the transition state of the gas-phase protolysis BBr2OCH3 + CH3OH → BBr(OCH3)2 + HBr, singlet path by ωB97X-D3(BJ) -> imaginary frequency ν‡ (absolute value) 431 cm⁻¹, Hirshfeld charge of the first reactant fragment -0.26 e